Simulation summary

Formula & Space group & System & Method & Result \\
\hline
ZrN & I4/mmm & under -0.75% of biaxial strain in the (001) plane & LDA & density of states within about 0.4 eV of the Fermi level 0.322 states/eV per atom \\
Cl2 Cs3 I2 K1 & I4/mmm, #139 & - & PET-OMAD-S (machine-learned potential) & energy of formation -1.77 eV/atom \\
Co1 Cu1 Si4(11-20) surface & R-3m, #166 & 5.8 Å film & SevenNet-0 (machine-learned potential) & surface energy 0.99 J/m2 \\
Pb2SSe & Pmmn & (100) surface, 8.6 Å film & PET-OMat-S (machine-learned potential) & surface energy 0.24 J/m2 \\